Computed values

Within HISS, Zn4Au4MgLiBa2 (space group C2/m) is found to have a density of states within about 0.4 eV of the Fermi level of 0.376 states/eV per atom. Within r²SCAN+SOC, Sn2Cu2Zr (space group I4/mmm) is found to have a volume of 18.9 Å³ per atom. Within HSE06+D3, hafnium(IV) selenide (HfSe2) (space group R-3m) (under biaxial strain of -1.5% in the (0001) plane) is found to have a volume of 25.5 Å³ per atom. Within r²SCAN, CdAgSr2 (space group Amm2) is found to have a formation energy of -0.30 eV per atom.